Formula	Case	Functional	Remark	O-H distance in the transition state (breaking bond) [Å]	Magnitude of the transition state's imaginary frequency (rigid slab) [cm-1]	Net Bader charge on the adsorbate in the transition state [e]	Zero-point correction to the forward barrier [eV]
H$_2$O* decomposition to OH* and H* on the (211) face of iridium carrying 1.6 acetylacetonate groups per square nanometer	1.82 nm² cell, acac: acetylacetonate	rev-vdW-DF2	the layer has a lower arrangement that the search missed; counts from the reactant's rearranged layer; the top may be too high, as its layer is in a higher form than the reactant's; the search may have missed a lower arrangement of the layer	1.39	1143	-0.16	-0.20